First-principles data

ordered Hf$_{0.5}$Zr$_{0.5}$O$_2$ (No. 7), (W$_{Hf}$–Y$_{Hf}$) defect complex, polar orthorhombic phase, Hf and Zr in alternate (001) planes, charge 0, spin 1/2, about C1 symmetry, nucleus: W with 7 O at 1.89 to 2.25 Å, part of the defect and with the most spin | PBEsol on HSE06 geometries | spin density integrated over the atom's Voronoi cell: 0.667 electrons
beta-Si$_3$N$_4$, (Ge$_{Si}$–Ge$_{Si}$) defect complex, charge -1, spin 1/2, about C1 symmetry, nucleus: Si with 4 N at 1.73 to 1.74 Å, 4.51 Å from the atom with the most spin | HSE06 (remark: this charge is never the stable one) | spin density integrated over the atom's Voronoi cell: 0.006 electrons | s-projected spin magnetization within the atom's PAW sphere: 0.002 electrons | p-orbital spin population in the atom's PAW sphere: 0.003 electrons
wurtzite AlN (No. 186), (Ca$_{Al}$–Y$_{Al}$) defect complex, charge +1, spin 1, about Cs symmetry, nucleus: Y with 5 N at 2.13 to 2.96 Å, part of the defect, 4.67 Å from the atom with the most spin | DD-PBE0 on HSE06 geometries | spin density integrated over the atom's Voronoi cell: 0.000 electrons
HfSiO4 (I41/amd), N on O's site next to P on Si's site, charge -1, spin 1/2, about C1 symmetry, nucleus: Si with 4 O at 1.61 to 1.63 Å, 3.65 Å from the atom with the most spin | DD-PBE0 on HSE06 geometries (remark: this charge is never the stable one) | spin density integrated over the atom's Voronoi cell: 0.008 electrons
diamond cubic Si (Fd-3m), Pt on Si's site next to Sn on Si's site, charge -1, spin 1/2, about C1 symmetry, nucleus: Si with 4 Si at 2.36 to 2.37 Å, 3.83 Å from the atom with the most spin, mean of 2 alike | r²SCAN on HSE06 geometries (remark: sensitive to the k-mesh) | spin density integrated over the atom's Voronoi cell: 0.034 electrons
cubic BN, point defect Mg$_{B}$, charge 0, spin 1/2, about C3v symmetry, nucleus: B with 4 N at 1.50 to 1.59 Å, 3.23 Å from the atom with the most spin, mean of 6 alike | r²SCAN on HSE06 geometries | spin density integrated over the atom's Voronoi cell: -0.001 electrons
zinc blende GaP (No. 216), (S$_{P}$–V$_{Ga}$) defect complex, charge 0, spin 1, about C3v symmetry, nucleus: Ga with 4 P at 2.36 Å, 4.59 Å from the atom with the most spin, mean of 6 alike | PBEsol on HSE06 geometries | spin density integrated over the atom's Voronoi cell: 0.000 electrons
baddeleyite-type HfO$_2$, (C$_{O}$–Lu$_{Hf}$) defect complex, charge 0, spin 1/2, on the O site with 3 Hf at a mean 2.08 Å, about C1 symmetry, nucleus: Hf with 7 O at 2.04 to 2.24 Å, 3.14 Å from the atom with the most spin | PBEsol on HSE06 geometries | spin density integrated over the atom's Voronoi cell: 0.012 electrons